DFT results

Cmcm CaAg(001) on I4/mmm Ba2ZrO4(001) by r2SCAN+rVV10 (remark: this method failed a lab check: work of separation) -> work per unit area to separate the interface into two free surfaces 0.788 J m⁻²
PbFI on MoTeS by HSE06 with r2SCAN's spin-orbit shift -> calculated energy gap of MoTeS 1.49 eV, calculated energy gap of PbFI 2.77 eV
rhombohedral Ni3Se2(10-11)/hexagonal Cr2AlC(10-10) junction by r2SCAN+rVV10 -> work per unit area to separate the interface into two free surfaces 1.45 J m⁻², minimum interfacial distance 2.31 Å, contact potential 0.188 eV
R-3m CuGaO2(01-12) on Fm-3m GeTe(100) by r2SCAN+rVV10 -> work per unit area to separate the interface into two free surfaces 0.572 J m⁻², minimum interfacial distance 3.00 Å, interface dipole potential step ΔV 0.438 eV
Mo(110)–Y2SiO5(001) interface by r2SCAN+rVV10 -> interlayer distance at the interface 2.31 Å
hexagonal Er(0001)/cubic CdTe(110) by r2SCAN+rVV10 with HSE06 band edges (remark: this method failed a lab check: a barrier's change between two metals on one substrate; 4f levels left out) -> barrier height Φ_Bn 0.0433 eV, barrier height Φ_Bp 1.25 eV
Zr3Rh on amorphous Al2O3 by r2SCAN (remark: a learned potential made the glass; this method failed a lab check: effective work function on HfO₂) -> eWF 3.73 eV
Nb3Ir on amorphous ZrO2 by r2SCAN (remark: a learned potential made the glass; this method failed a lab check: effective work function on HfO₂) -> eWF 3.88 eV